compound & symmetry & system & method & remark & result & experiment \\
\hline
cubic Ba2LuPO6 & Fm-3m & in the unit cell of Ba2LuSbO6 & vdW-DF2 & - & calculated E_gap 1.9 eV & - \\
tetragonal Ti6Ga2C & P4/mmm & - & optPBE-vdW & - & density of states N(E) averaged over approximately E_F ± 0.2 eV 1.067 states/eV per atom & - \\
TiTa3Si2 & Fmm2 & +1% biaxial strain in the (001) plane & DFT (r2SCAN) & - & density of states N(E) averaged over approximately E_F ± 0.2 eV 0.572 states/eV per atom; strain energy E_s 4.168 meV/atom; ⟨σ_∥⟩ (tension positive) 4.094 GPa & - \\
tetragonal ZrCoGa5 & P4/mmm & - & DFT-PBEsol & - & basal-plane ρ_e-ph at 300 K 12.91 μΩ cm; c-axis electron-phonon resistivity at 300 K 33.17 μΩ cm; dimensionless electron–phonon coupling λ_el-ph 0.365; conduction-electron mean free path at 300 K 8.930 nm & - \\
hexagonal MoRh & P-6m2 & - & DFT (r2SCAN) & - & volume 15 Å³/atom & - \\
tetragonal CuLa2N2 & I4/mmm & - & DFT (LDA) & - & calculated E_gap 0.0 eV & - \\
rhombohedral ordered Si0.5Ge0.5 & R-3m & (0001) in-plane biaxial strain of +1.5%, no out-of-plane cell relaxation & B1WC & - & calculated E_gap 1.0 eV & Si0.5Ge0.5 (alloy, amorphous): optical gap = 1.45 eV (film, hydrogenated a-Si,Ge:H, about 50 at.% Ge, glow discharge, Tauc plot) \\
triclinic Nb3VSe10 & P1 & - & PET-OMat-S (machine-learned potential) & - & volume 24 Å³/atom & - \\
orthorhombic Nb8In & Fmmm & - & DFT-PBEsol & - & density of states N(E) averaged over approximately E_F ± 0.2 eV 0.975 states/eV per atom; VRH shear modulus G 54.29 GPa; E_Hill 147.6 GPa; Voigt-Reuss-Hill Poisson ratio ν_VRH 0.359; longitudinal sound velocity v_l (polycrystalline) 5.283 km s⁻¹; polycrystalline shear wave velocity 2.476 km s⁻¹ & - \\
orthorhombic La3In2 & Immm & (010) in-plane biaxial strain of -2.4% & BLYP & doubtful: it relaxed to a cell whose proportions differ from the given one's by over 8% & calculated E_gap 0.0 eV & - \\
cubic CsRbV2N4 & F-43m & ε = +2% along [110], all other strain components zero & DFT (r2SCAN) & - & strain energy E_s 4.000 meV/atom; uniaxial stress (tension positive) 3.571 GPa & - \\
Li2TiN2 & P-3m1 & on the lattice of Li2HfN2 & DFT-PBEsol & - & softest optical mode frequency at q = 0 (negative if unstable) -160.3 1/cm; ⟨ε_∞⟩ 10.58; direction-averaged n(0) 3.253 & - \\
orthorhombic Si3CSn2 & Imm2 & (100) in-plane biaxial strain of -1.5% & DFT (r2SCAN) & - & softest optical mode frequency at q = 0 (negative if unstable) 64.77 1/cm & - \\
AgSnBi & F-43m & - & hybrid DFT (HSE06) & - & softest optical mode frequency at q = 0 (negative if unstable) 40.23 1/cm & - \\
hexagonal TaRhCo & P63/mmc & (0001) in-plane biaxial strain of +1.5% & DFT-PBEsol & - & softest optical mode frequency at q = 0 (negative if unstable) 74.43 1/cm & - \\
orthorhombic WMoSiGe3 & Amm2 & - & HSE12+SOC & - & calculated E_gap 0.0 eV & - \\
hexagonal diamond Si & P63/mmc & +2% biaxial strain in the (11-20) plane, other dimensions held & TASK & - & calculated lowest direct bandgap 1.681 eV & unstrained Si (Fd-3m): smallest direct gap = 3.37 eV (298 K) \\
NaTaN2 & R-3m & - & PET-OMAD-S (machine-learned potential) & - & VRH shear modulus G 92.94 GPa; E_Hill 227.1 GPa; C11 398.2 GPa; C12 92.52 GPa; C13 36.77 GPa; C33 190.4 GPa & - \\
tetragonal IrPO4 & I41md & - & r2SCAN+rVV10 & doubtful: it includes the strain energy of another functional's geometry & E_f -1.4 eV atom⁻¹ & - \\
Cs2KAlH6 & Fm-3m & - & PET-OMAD-S (machine-learned potential) & - & longitudinal sound velocity v_l (polycrystalline) 3.641 km s⁻¹; polycrystalline shear wave velocity 2.270 km s⁻¹; elastic-constant Debye temperature T_D 292.0 K & - \\
orthorhombic PbHgSn2Se4 & Pmmm & - & DFT-PBEsol & - & elastic-constant Debye temperature T_D 189.7 K & - \\
trigonal ordered Sn0.5Ge1.5C & P3m1 & (0001) in-plane biaxial strain of +1.6%, no out-of-plane cell relaxation & DFT (r2SCAN) & without LO-TO splitting & highest phonon wavenumber at q = 0 (without LO–TO splitting) 647 1/cm & - \\
Ni2Co3 & I4/mmm & - & PET-OMat-S (machine-learned potential) & without LO-TO splitting & highest phonon wavenumber at q = 0 (without LO–TO splitting) 243 1/cm & - \\
Pb3Si5 & I-42m & on the lattice of Sn3Si5 & DFT (r2SCAN) & - & softest optical mode frequency at q = 0 (negative if unstable) 45.79 1/cm & - \\
rhombohedral ScAsO3 & R3m & in the unit cell of YAsO3 & DD-RSH-CAM+SOC & - & calculated E_gap 6.6 eV & - \\
monoclinic BaAu2Bi2 & P21/m & - & optB86b-vdW & doubtful: it includes the strain energy of another functional's geometry & E_f -0.5 eV atom⁻¹ & - \\
monoclinic Ag2Al5 & C2/m & - & DFT-PBEsol & - & elastic-constant Debye temperature T_D 316.8 K & - \\
Ti4C5 & I4/m & on the lattice of Ti4N5 & DFT-PBEsol & without LO-TO splitting & highest phonon wavenumber at q = 0 (without LO–TO splitting) 687 1/cm & - \\
monoclinic Al2In2AsSb3 & C2 & - & DFT (r2SCAN) & - & CBM effective mass 0.07 m_e & - \\
double perovskite Ba2MgWO6 & - & - & DFT (r2SCAN) & - & static dielectric constant 21 & static permittivity = 20 (perovskite, ceramic, microwave frequency) \\
orthorhombic P3Cl & Cmc21 & - & vdW-DF3-opt2 & - & softest optical mode frequency at q = 0 (negative if unstable) -127.2 1/cm & - \\
α-ZrSi & - & - & PET-OMAD-S (machine-learned potential) & - & VRH shear modulus G 90.13 GPa; E_Hill 220.6 GPa; energy relative to the Cmcm phase -1.44 meV/atom; Voigt-Reuss-Hill Poisson ratio ν_VRH 0.224; longitudinal sound velocity v_l (polycrystalline) 6.649 km s⁻¹; polycrystalline shear wave velocity 3.966 km s⁻¹ & - \\